Calculated properties

HISS gives the (10-11) surface of BaV2F6 (P-31m) (14.3 Å film) (remark: not the ground state) a theoretical electronic band gap of 3.7 eV.